Simulation summary

compound  system  method  remark  result
amorphous HfO2 on amorphous In3GaZn2O8  model's 16 In atoms bonded to five O in the amorphous In3GaZn2O8 in a stack  PBEsol on HSE06 geometries  atoms' shifts narrowly missed their lab check; one small model of the interface  mean initial-state ΔBE(In 3d) relative to the a-In3GaZn2O8 interior average 0.12 eV; minimum In 3d binding energy shift without final-state screening, measured from the average line inside the amorphous In3GaZn2O8 -0.17 eV; maximum In 3d binding-energy shift in the initial-state approximation, referenced to the mean in the amorphous In3GaZn2O8 interior 0.41 eV
all-amorphous HfO2-on-InGaZn4O7 stack  model's 6 In atoms bonded to five O in the amorphous InGaZn4O7 in a stack  PBEsol on HSE06 geometries  atoms' shifts narrowly missed their lab check; one small model of the interface  mean initial-state ΔBE(In 3d) relative to the a-InGaZn4O7 interior average 0.01 eV; minimum In 3d binding energy shift without final-state screening, measured from the average line inside the amorphous InGaZn4O7 -0.22 eV; maximum In 3d binding-energy shift in the initial-state approximation, referenced to the mean in the amorphous InGaZn4O7 interior 0.21 eV
amorphous SiO2 on amorphous InGaZnO4 (model 2)  model's 11 In atoms bonded to five O in the amorphous InGaZnO4 in a stack  PBEsol on HSE06 geometries  atoms' shifts narrowly missed their lab check; one small model of the interface  mean initial-state ΔBE(In 3d) relative to the a-InGaZnO4 interior average 0.08 eV; minimum In 3d binding energy shift without final-state screening, measured from the average line inside the amorphous InGaZnO4 -0.17 eV; maximum In 3d binding-energy shift in the initial-state approximation, referenced to the mean in the amorphous InGaZnO4 interior 0.74 eV
bixbyite-In2O3(001)/a-Al2O3 heterostructure  model's 2 In atoms bonded to five O in the bixbyite In2O3 in a stack  PBEsol on HSE06 geometries  atoms' shifts narrowly missed their lab check; one small model of the interface  mean initial-state In 3d binding-energy shift (relative to the mean line inside the bixbyite In2O3) 0.25 eV; lowest initial-state In 3d binding-energy shift (relative to the mean line inside the bixbyite In2O3) 0.22 eV; highest initial-state In 3d binding-energy shift (relative to the mean line inside the bixbyite In2O3) 0.27 eV